Calculated properties

| crystal | case | functional | remark | log10 of the rate constant of the reaction from the adsorbed state in s⁻¹ (250 °C) |
|---|---|---|---|---|
| amorphous SiO₂ film surface with an areal OH density of 4.1/nm² | reaction [C2H3O2]* + Hf(MeCp)2Me(OMe) → Me* + [C2H3O2]Hf(MeCp)2(OMe) (Hf(MeCp)2Me(OMe) = methoxo(methyl)bis(methylcyclopentadienyl)hafnium) at a full inhibitor layer of acetic acid (bound by AcOH + OH* → C2H3O2* + H2O; 3.4 per nm²), at a gas pressure of 10 Pa, in a 1.45 nm² simulation cell | transition-state theory on HSE06-D3(BJ)//r²SCAN+rVV10 | not checked against measurements; an unconfirmed saddle; one patch of a glass that a learned potential made; the slab has a lower form; with estimated vibrations | -7.7 |